First-principles data

At the r²SCAN+rVV10 and PBEsol+U level, Y2MnTe4 (Fd-3m, no. 227) shows an ε∞ of 8.73, an ionic dielectric constant of 6.06, a refractive index of 2.96, a linear birefringence of 0.000, an electronic zero-frequency reflectivity R(0) of 0.244 and an electronic polarisability of 40.9 Å³ per formula unit.
At the hybrid DFT (HSE06) level, Sr3AsN (Imma, no. 74) shows an ε∞ of 6.90, a refractive index of 2.63, a linear birefringence of 0.017, an electronic zero-frequency reflectivity R(0) of 0.201 and an electronic polarisability of 20.6 Å³ per formula unit.
According to hybrid DFT (HSE06), MgCoGe2O6 (P-1) has an ε∞ of 3.38, a refractive index of 1.84, a linear birefringence of 0.040, an electronic zero-frequency reflectivity R(0) of 0.087 and an electronic polarisability of 11.6 Å³ per formula unit.
According to r²SCAN+U+rVV10 and HSE06, Mo2OF8 (C2/m, no. 12) (remark: has imaginary modes) has an ε∞ of 3.54, a refractive index of 1.88, a linear birefringence of 0.907, an electronic zero-frequency reflectivity R(0) of 0.094, an electronic polarisability of 17.9 Å³ per formula unit and a max. polar LO freq. of 770 1/cm.
In the lab, AlN (wurtzite, P63mc) shows a refractive index of 2.15 (300 K, infrared). In the lab, AlN (zinc blende, F-43m) shows an electronic permittivity of 4.2. According to hybrid DFT (HSE06), 4H-AlN (P63mc) has an ε∞ of 4.18, a refractive index of 2.04, a linear birefringence of 0.023, an electronic zero-frequency reflectivity R(0) of 0.118 and an electronic polarisability of 2.56 Å³ per formula unit.
At the r²SCAN and r²SCAN+rVV10 level, Ca4Sb2S (I-42d) shows an ε∞ of 8.08, an ionic dielectric constant of 19.0, a refractive index of 2.84, a linear birefringence of 0.065, an electronic zero-frequency reflectivity R(0) of 0.230 and an electronic polarisability of 32.7 Å³ per formula unit.
According to DFT (r2SCAN), ilmenite cadmium titanate (R-3, no. 148) has an ε∞ of 5.18, an ionic dielectric constant of 15.4, a refractive index of 2.28, a linear birefringence of 0.164, an electronic zero-frequency reflectivity R(0) of 0.152 and an electronic polarisability of 8.21 Å³ per formula unit.
At the hybrid DFT (HSE06) level, MoO(PO4) (Pnma, no. 62) shows an ε∞ of 3.52, a refractive index of 1.88, a linear birefringence of 0.127, an electronic zero-frequency reflectivity R(0) of 0.093 and an electronic polarisability of 9.77 Å³ per formula unit.